{"formula": "monoclinic ZrO2", "case": "substitutional Os impurity at the Zr site, spin magnetic moments of 2 and 3 μB in charge states +2 and +1, respectively", "xc": "HISS", "remark": "a lower electronic state was found; the carrier changes its orbital on the way; the host also self-traps holes; from an extrapolated curve; such barriers missed their lab check, and real ones can be far lower", "ΔE_b for hole capture, q = +1 (classical, from potential energy curves along the configuration coordinate) [eV]": 0.00}
{"formula": "decomposition of surface-bound Ti(CH3NCH2) to Ti* and CH3NCH2* on Al-terminated Al3Ti (110)", "xc": "harmonic transition-state theory on RPBE//rev-vdW-DF2", "log10 of the forward rate coefficient in s⁻¹ at 200 °C": -3.4, "log10 of the forward rate coefficient in s⁻¹ at 300 °C": -0.6, "log10 of the forward rate coefficient in s⁻¹ at 400 °C": 1.4, "log₁₀(k_−1/s⁻¹), reverse step, per site with θ = 1 for each reacting adsorbate, T = 300 °C": 11.6}
{"formula": "Te_Mo point defect in suspended monolayer 2H-MoTe2", "xc": "dielectric-dependent range-separated hybrid r²SCAN", "remark": "such values missed their lab check", "(2+/+) double donor level above the valence band [eV]": -0.19, "(2+/+) double donor level below the conduction band [eV]": 2.09, "vacuum-aligned ε(+2/+1) [eV]": -5.59, "(+/0) donor level above the valence band [eV]": 0.41, "(+/0) donor level below the conduction band [eV]": 1.49, "vacuum-aligned ε(+1/0) [eV]": -4.99}
{"formula": "h-BN", "sg": "P63/mmc, no. 194", "case": "substitutional C impurity at the B site, at the measured lattice, charge 0, spin 1/2, about C3v symmetry, nucleus: B with 3 N at 1.44 Å, 4.34 Å from the atom with the most spin, mean of 3 alike", "xc": "r²SCAN on HSE06 geometries", "remark": "in a test radical the isotropic part was over 25% off the all-electron value", "isotropic component of the boron-11 hyperfine interaction [MHz]": 0.33, "b(¹¹B) (A∥ = a + 2b) [MHz]": -0.41}
{"formula": "CH3C(CH)NC* → CH3CCH* + CN* on Co/Si-terminated CoSi(100)", "xc": "harmonic transition-state theory on r²SCAN+rVV10//rev-vdW-DF2", "remark": "the same calculation in rev-vdW-DF2 missed its lab check on barriers; the slab's lower magnetic state isn't used", "log10 of the forward rate coefficient in s⁻¹ at 200 °C": 3.5, "log10 of the forward rate coefficient in s⁻¹ at 300 °C": 5.1, "log10 of the forward rate coefficient in s⁻¹ at 400 °C": 6.3, "log₁₀(k_−1/s⁻¹), reverse step, per site with θ = 1 for each reacting adsorbate, T = 300 °C": 7.6}
{"formula": "amorphous multicomponent oxide with In, Ga and Zn cations in a mole ratio of 2:1:3", "case": "O atom (bonded to 2 In and 2 Zn at 1.91 to 2.43 Å), pristine structure from quench run 1", "xc": "HSE06 on r²SCAN geometries", "remark": "such values missed their lab check; a learned potential made the glass", "¹⁷O quadrupole coupling constant (C_Q) [MHz]": -1.51}
{"formula": "pristine (100) surface of TiN", "case": "reaction WF6 → WF5* + F* at a full inhibitor layer of acetic acid (bound by AcOH → C2H3O2* + ½ H2; 5.6 per nm²), slab cell with a surface area of 1.78 nm²", "xc": "optB88-vdW//r²SCAN+rVV10", "remark": "not checked against measurements; from a constrained structure, not a true saddle; its electronic state is in doubt; other bonds change too; the adsorbed precursor is ionized, so this holds only at about one per cell; the inhibitors move aside, over an unknown barrier", "E_TS − E_IS, with the adsorbed state as initial state (IS) [eV]": 0.91}
{"formula": "CaIr3Si7", "sg": "R-3c, no. 167", "case": "r²SCAN geometry", "xc": "HSE06 + Boltzmann transport with a constant mean free path", "remark": "the same calculation in r2SCAN missed its lab check", "normal Hall coefficient at 295 K (low field along a, negative for n-type conduction) [×10⁻¹⁰ m³/C]": 3.40, "low-field ordinary Hall coeff. (295 K, B ∥ c, n-type negative) [×10⁻¹⁰ m³/C]": 7.46, "295 K ordinary Hall coeff. (low field, avg. over directions, − for electrons, + for holes) [×10⁻¹⁰ m³/C]": 4.75}
{"formula": "As_Rh defect 0.2 Å beneath the Al/Rh-terminated (110) surface of RhAl", "case": "arsenic relaxes away from the ideal site", "xc": "RPBE on rescaled rev-vdW-DF2 geometries", "remark": "the same calculation in rev-vdW-DF2 missed its lab check on pure metals", "substitutional incorporation energy (As source: gaseous AsH3 minus 3/2 H2, Rh sink: crystalline Rh) [eV]": 1.01, "segregation energy ΔE_seg referenced to a like site 4.3 Å beneath the surface (negative values favour this site) [eV]": -2.42}
{"formula": "clean (001) surface of C54-type TiSi2", "case": "reaction Si(nPr)(OMe)3 → C6H15O3Si* + H* (by C-H scission; Si(nPr)(OMe)3 = trimethoxy(propyl)silane), slab cell with a surface area of 1.57 nm²", "xc": "rev-vdW-DF2//r²SCAN+rVV10", "remark": "r2SCAN+rVV10 missed its lab check on barriers; a lower, reacted state exists; includes a rearrangement of the surface; the slab has a lower form", "E_TS − E_IS, with the adsorbed state as initial state (IS) [eV]": 1.01}
{"formula": "amorphous gallium zinc oxide with an atomic Ga:Zn ratio of 5:1", "case": "Ga atom (bonded to 5 O at 1.84 to 2.22 Å), pristine structure from quench run 1", "xc": "r²SCAN", "remark": "such values missed their lab check; a learned potential made the glass", "⁷¹Ga QCC (C_Q) [MHz]": 25.7, "asymmetry parameter of the nuclear quadrupole interaction": 0.64}
{"formula": "TaRuB", "sg": "Pmma, no. 51", "case": "r2SCAN-optimized geometry with lattice parameters b < c < a", "xc": "r²SCAN with spin–orbit coupling", "areal ballistic conductance for transport normal to the (001) plane [×10¹⁵ S/m²]": 0.199, "areal ballistic conductance for transport normal to the (100) plane [×10¹⁵ S/m²]": 0.374, "areal ballistic conductance for transport normal to the (010) plane [×10¹⁵ S/m²]": 0.880, "areal ballistic conductance for transport normal to the (110) plane [×10¹⁵ S/m²]": 0.852, "areal ballistic conductance for transport normal to the (101) plane [×10¹⁵ S/m²]": 0.268, "areal ballistic conductance for transport normal to the (011) plane [×10¹⁵ S/m²]": 0.790}
{"formula": "polar orthorhombic (Pca21) ZrO2 with Mg on 3.12% of the cation sites and compensating vacancies on 1.56% of the O sites", "case": "uniform cation-plane-crossing switching path through Pbcm (oxygen crosses), (001) film, ε_biax = +1%, one quasirandom Zr31MgO63 cell", "xc": "HSE06 on r²SCAN+rVV10 geometries", "theoretical E_gap (at the transition state) [eV]": 4.8}
{"formula": "the gas-phase dissociation TeBr(NH2) → Te(NH2) + Br", "xc": "ωB97M-V//ωB97X-D3(BJ)", "remark": "not checked against measurements", "BDE at 0 K [eV]": 2.18}
{"formula": "amorphous WO3 with 4.1 OH per nm² (a model of tungsten's native oxide)", "case": "reaction O-[C3H9Si]* + Hf(NMe2)4 → O-Hf(NMe2)3* + [C3H9Si]NMe2 (Hf(NMe2)4 = tetrakis(dimethylamido)hafnium) at a full inhibitor layer of (dimethylamino)trimethylsilane (bound by SiMe3(NMe2) + H* → SiC3H9* + C2H7N; 2.7 per nm²), 1.46 nm² cell", "xc": "HSE06-D3(BJ)//r²SCAN+rVV10", "remark": "not checked against measurements; a surface atom is drawn up, over an unknown barrier; one patch of a glass that a learned potential made", "adsorbed-product state energy with respect to the isolated reactants [eV]": 0.28, "reaction energy between isolated reactants and isolated products [eV]": 0.28}
{"formula": "InGaZnO4 (amorphous, low density, 5.53 g/cm³)", "case": "O atom (bonded to 1 Ga and 2 Zn at 1.82 to 1.94 Å), pristine structure from quench run 6", "xc": "r²SCAN", "remark": "such values missed their lab check; a learned potential made the glass", "¹⁷O quadrupole coupling constant (C_Q) [MHz]": 4.64, "asymmetry parameter of the nuclear quadrupole interaction": 0.18}
{"formula": "sapphire (Al2O3)", "case": "substitutional F impurity at the O site complexed with a substitutional F impurity at the O site, most stable configuration of each charge state", "xc": "DD-r²SCAN", "remark": "the pair may not be bound; not checked against measurements", "relaxation volume for q = +2, E_F at the VBM [Å3]": 3.8, "Ω_rel for q = +2 with E_F at the conduction-band minimum [Å3]": 19.9, "gradient of formation energy against tensile biaxial strain, (001) plane, charge +2, p-type limit (E_F at VBM) [meV/%]": 76, "lowest slope of formation energy vs. tensile strain among defect orientations, uniaxial stress along [100], charge +2, Fermi level at the valence band maximum [meV/%]": 14, "max ∂E_form/∂ε for [100] uniaxial stress, tension positive, maximum taken over orientations, charge state q = +2, ε_F = VBM [meV/%]": 51}
{"formula": "free pair of neutral aluminum atoms", "case": "zero of energy at infinitely separated atoms, lowest electronic state obtained", "xc": "scalar-relativistic ωB97M-V", "remark": "not checked against measurements", "energy relative to the separated atoms at R = 0.35 Å [eV]": 1117.8, "energy relative to the separated atoms at R = 0.4 Å [eV]": 816.9, "energy relative to the separated atoms at R = 0.45 Å [eV]": 624.3, "energy relative to the separated atoms at R = 0.5 Å [eV]": 494.8, "energy relative to the separated atoms at R = 0.6 Å [eV]": 291.3, "energy relative to the separated atoms at R = 0.7 Å [eV]": 171.4}
{"formula": "polar orthorhombic (Pca21) Hf0.5Zr0.5O2 with La on 6.25% of the cation sites and compensating vacancies on 1.56% of the O sites", "case": "uniform cation-plane-crossing switching path through Pbcm (oxygen crosses), (111) film, ε_biax = -2%, one quasirandom Hf15Zr15La2O63 cell", "xc": "r²SCAN+rVV10", "remark": "not checked against measurements", "polarization switching barrier [meV per formula unit]": 123.7, "end-point energy difference of the switching path (final minus initial) at fixed dopant arrangement [meV per formula unit]": 10.7, "half the switched polarization along c [μC/cm2]": 63.1, "out-of-plane spontaneous polarisation [μC/cm2]": 37.6}
{"formula": "Mo(110) (clean surface)", "case": "ethanol adsorbed, slab cell with a surface area of 1.12 nm²", "xc": "optB88-vdW//r²SCAN+rVV10", "remark": "not checked against measurements", "energy of molecular adsorption, with negative values meaning bound [eV]": -0.96}
{"formula": "gas-phase ion-pair formation e⁻ + GeH(OMe)3 → Ge(OMe)3⁺ + H⁻ + e⁻", "xc": "ωB97M-V//ωB97X-D3(BJ)", "remark": "not checked against measurements", "E_th (thermochemical, 0 K) [eV]": 9.78}
{"formula": "Co/Si-terminated CoSi2(110) with one Si atom in the outermost plane replaced by W", "case": "tungsten relaxes away from the ideal site", "xc": "rev-vdW-DF2", "vertical offset of W above the highest atoms of the clean substrate [Å]": 0.03, "displacement Δr of W from its nominal lattice site [Å]": 2.33, "shortest W–Si distance [Å]": 2.44, "shortest W–Co distance [Å]": 2.61, "Bader charge of the tungsten atom [e]": 0.24, "maximum atomic displacement d_max in the host [Å]": 0.30}
{"formula": "free pair of neutral nitrogen and xenon atoms", "case": "zero of energy at infinitely separated atoms, lowest electronic state obtained", "xc": "scalar-relativistic CCSD(T)", "remark": "not checked against measurements", "energy relative to the separated atoms at R = 1.1 Å [eV]": 47.23, "energy relative to the separated atoms at R = 1.2 Å [eV]": 29.62, "energy relative to the separated atoms at R = 1.3 Å [eV]": 18.63, "energy relative to the separated atoms at R = 1.4 Å [eV]": 11.87, "energy relative to the separated atoms at R = 1.5 Å [eV]": 7.764, "energy relative to the separated atoms at R = 1.6 Å [eV]": 5.300}
{"formula": "amorphous In-Ga-Zn oxide (In:Ga:Zn = 2:2:1)", "case": "Ga atom (bonded to 5 O; 2.42 Å from the defect) at interstitial H (charge +1; as a hydroxyl; nearest metals Ga at 2.4 Å, Zn at 2.5 Å, Ga at 2.5 Å, Ga at 2.8 Å and In at 2.9 Å)", "xc": "LAK on r²SCAN geometries", "remark": "such values missed their lab check; a learned potential made the glass; includes a lasting rearrangement of the glass", "⁷¹Ga QCC (C_Q) [MHz]": 16.9}